Computed values

Calculations on C2H5 adsorbed on Mo(110) precovered with 1.1 PhMe per nm² (periodic surface cell of 1.75 square nanometres) with optB88-vdW//rev-vdW-DF2 (remark: the same calculation in rev-vdW-DF2 missed its lab check on clean surfaces; the clean surface's cell may differ in width) yield a ΔΔE_ads vs. clean surface (positive = weaker binding) of 0.08 eV.
Calculations on HI on Me-amd-precovered Ir(111) (2.5 Me-amd/nm²) (1.61 nm² cell, Me-amd: N,N'-dimethylacetamidinate) with r²SCAN+rVV10//rev-vdW-DF2 (remark: the same calculation in rev-vdW-DF2 missed its lab check on clean surfaces; an adsorbed state may be short-lived; the clean surface's cell may differ in width; it binds differently on the clean surface) yield a ΔΔE_ads vs. clean surface (positive = weaker binding) of 0.19 eV.
Calculations on CH3O on Me-amd-precovered Ru(0001) (3.1 Me-amd/nm²) (1.59 nm² cell, Me-amd: N,N'-dimethylacetamidinate) with optB88-vdW//rev-vdW-DF2 (remark: the same calculation in rev-vdW-DF2 missed its lab check on clean surfaces; the clean surface's cell may differ in width) yield a ΔΔE_ads vs. clean surface (positive = weaker binding) of 0.73 eV.